First-principles data

Compound; Space group; Method; Energy of formation [eV per atom]
NbFe3Te4; P-43m; r2SCAN; -0.20
Ru2Ir2Co; R3m; MACE-MPA-0 (machine-learned potential); 0.08